Simulation summary

crystal & symmetry & case & theory & remark & result & measured \\
\hline
tetragonal Sr4ZnIn & P4/mmm & neutral Sr vacancy (VSr) (4-fold site), 24-site supercell & DFT (r2SCAN) & - & mean outward relaxation of the nearest neighbours around the defect -0.543 Å; maximum atomic displacement in the host lattice 0.559 Å & - \\
cubic ScRhCoIn & F-43m & neutral Sc on the Rh site (ScRh), 32-atom cell, chemical potentials of the pure elements & PET-OMat-S (machine-learned potential) & - & defect formation enthalpy ΔH_f 1.9 eV & - \\
MoO2Cl2 & - & sheet & LAK & - & IP 8.6 eV & - \\
tetragonal Ta2Al & I4_1/amd & (001) face, 12.9 Å thick film & DFT-PBEsol & - & theoretical electronic band gap 0.0 eV & bulk Ta2Al (P42/mnm): band gap = 0 eV (metallic, no gap) \\
tetragonal Zr3Fe2Cu & P4/mmm & (110) face, 8.8 Å thick film & SCAN+rVV10 & - & work function φ 4.1 eV & - \\
Cr2AlC MAX phase & P63/mmc & Ir substituting for Al, 1 in 8 & DFT-PBEsol & - & density of states within about 0.4 eV of the Fermi energy 0.859 states/eV per atom; degree of spin polarisation around E_F -0.86 %; cell spin magnetic moment 1.385 Bohr magnetons; maximum site-projected spin moment 0.438 Bohr magnetons & - \\
triclinic PtTeCl2 & P-1 & atomically thin sheet, layer count 1 & rev-vdW-DF2 & - & theoretical electronic band gap 1.5 eV & - \\
cubic NbW & Fd-3m & (111) face, 11.1 Å thick film & hybrid DFT (HSE06) & doubtful: it includes the strain energy of another functional's geometry & surface energy γ 3.2 J m⁻² & - \\
Mg5VO6 & C2/m & F substituting for O (site 2 of 2), 1 in 18 & DFT (r2SCAN) & - & energy of substitution 2.7 eV & - \\
ZrFeNiSi2 & I-4m2 & (100) surface, 5.6 Å film & hybrid DFT (HSE06) & - & density of states within about 0.2 eV of the Fermi energy 0.388 states/eV per atom; degree of spin polarisation around E_F 34.99 %; maximum site-projected spin moment 2.607 Bohr magnetons & - \\
tetragonal Na2ZnSiSe4 & I-4 & (100) face, 16.6 Å thick film & DFT (LDA) & - & electron affinity 3.7 eV & - \\
rhombohedral Sr2AgO2Br & R-3m & (11-20) face, 6.0 Å thick film & hybrid DFT (HSE06) & - & electron affinity 1.6 eV & - \\
Sr3Zn8Ga3 & P-1 & neutral Zn vacancy (9-fold site), 28-atom cell & DFT (r2SCAN) & - & mean outward relaxation of the nearest neighbours around the defect 0.017 Å; maximum atomic displacement in the host lattice 0.310 Å & - \\
orthorhombic Cu2ZnSiS4 & Pmn2_1 & Ga at the Cu position (GaCu), 1 out of 8 & hybrid DFT (HSE06) & - & cell parameter a 7.339 Å; lattice parameter b 6.616 Å; unit-cell parameter c 6.197 Å; average of the 4 shortest interatomic distances from the doping site 2.607 Å; change in average atomic volume 2.597 % & - \\
rhombohedral Mn3PtS8 & R-3m & - & DFT (r2SCAN) & doubtful: it includes the strain energy of another functional's geometry & formation enthalpy -0.7 eV/atom & - \\
hexagonal Ni2PTe2 & P6_3/mmc & Pt at the Ni position (PtNi), 1 out of 12 & rVV10 & - & energy of substitution 0.0 eV & - \\
AuBi2F12 & P-1 & - & r²SCAN+D3(BJ) & - & ρ 6.731 g/cm3; average nearest-neighbor distance ⟨d_NN⟩ 2.043 Å; cell parameter a 5.117 Å; lattice parameter b 5.293 Å; unit-cell parameter c 8.322 Å; mean interatomic distance between bismuth and its 6 nearest neighbouring atoms 2.211 Å & - \\
tetragonal Au2Ag & I4/mmm & (001) face, 12.3 Å thick film & BEEF-vdW & doubtful: the k-mesh, or the interpolation on it, may be too coarse & density of states within about 0.2 eV of the Fermi energy 0.300 states/eV per atom & - \\
FeSn & - & (10-11)-cut slab, t ≈ 8 Å, outermost Sn atoms replaced with In & DFT-PBEsol & - & net magnetic moment μ 1.0 μB/atom & - \\
tetragonal Zr2AuAg & I4/mmm & Pt at the Au position (PtAu), 1 out of 8 & DFT (r2SCAN) & - & density of states within about 0.4 eV of the Fermi energy 0.940 states/eV per atom & - \\
hexagonal Zr2TiN & P6_3/mmc & (11-20) face, 4.8 Å thick film & r²SCAN+D3(BJ)-ATM+SOC & - & work function φ 3.2 eV & - \\
CsRb2TcO4 & I-42m & - & SG4 & - & conduction-band effective mass 1.18 m₀ & - \\
tetragonal RuAl2 & I4/mmm & Ti at the Al position (TiAl), 1 out of 18 & DFT (r2SCAN) & - & energy of substitution 0.6 eV & - \\
cubic WCrMn4 & F-43m & neutral W on the Mn site (WMn), 24-site supercell & DFT-PBEsol & - & density of states within about 0.4 eV of the Fermi energy 1.306 states/eV per atom; degree of spin polarisation around E_F -0.74 %; cell spin magnetic moment 0.608 Bohr magnetons; maximum site-projected spin moment 0.593 Bohr magnetons & - \\